HSE06 hybrid DFT predicts that C on O's site next to Ga on In's site in bixbyite In2O3 in Ia-3 (remark: C_O–Ga_In(+6) may not be converged; C_O(+6) may not be converged) has a binding energy E_b (energy cost of separating the pair) for C_O^{6+} + Ga_In^{0} → (C_O–Ga_In)^{6+} of 1.56 eV.
r2SCAN+rVV10 gives the point defect Va_Se^{0} in AgInTeSe in I212121 (Se-rich limit) a formation energy before relaxation of 3.32 eV and a total magnetic moment change ΔM of 0.0 μ_B.
r2SCAN meta-GGA predicts that the (101) face of Nb8Ru in I4/mmm (terminated by half a plane of Nb2Ru over 3 Nb) has a work function φ of 3.67 eV.
r2SCAN with HSE06 band edges gives the point defect Sb_Ge in Ag2SnGeS4 in Pmn21 a ZPL position for electron capture by a center of charge 0 of 1.11 eV, a d_FC (electron capture, initial charge state 0) of 0.65 eV, a mean phonon energy ħω for electron capture at q = 0 of 14 meV, a lower-bound Huang-Rhys factor for capture of an electron by the defect with charge 0 of 44.9, a classical energy barrier to non-radiative electron capture by the defect in charge state 0 of 0.08 eV and a peak emission energy E_em for electron capture at charge 0 (if radiative) of 0.46 eV.
r2SCAN with HSE06 band edges gives the point defect Va_Ge in Ge3N4 in P31c (on the 6c site with fractional coordinates (0.09, 0.83, 0.3)) (remark: further charges may be stable) an E(2+/0) - E_VBM of 0.95 eV, an E_CBM - E(2+/0) of 2.84 eV, an E(0/1−) - E_VBM of 2.65 eV, an E_CBM - E(0/1−) of 1.15 eV, an E(1−/2−) - E_VBM of 2.80 eV and an E_CBM - E(1−/2−) of 1.00 eV.
HSE06 hybrid DFT predicts that the point defect Va_O in wolframite-type GaTaO4 (Wyckoff position 4g (0.23, 0.11, 0.92)) has an E(2+/0) - E_VBM of 3.71 eV, an E_CBM - E(2+/0) of 1.48 eV, an E(0/1−) - E_VBM of 4.71 eV, an E_CBM - E(0/1−) of 0.48 eV, an E(1−/2−) - E_VBM of 5.03 eV and an E_CBM - E(1−/2−) of 0.15 eV.
r2SCAN+rVV10 with HSE06 band edges gives interstitial H in Hf2TeS6 in C2/m an E(1+/1−) - E_VBM of 1.30 eV and an E_CBM - E(1+/1−) of 0.45 eV.
r2SCAN with HSE06 band edges predicts that the point defect S_O in Rh2O3(II)-type Al2O3 (on the 8d position, fractional coordinates 0.15, 0.39, 0.4) (remark: further charges may be stable) has a PL band width W(300 K) for electron capture by the +1 state of 0.79 eV.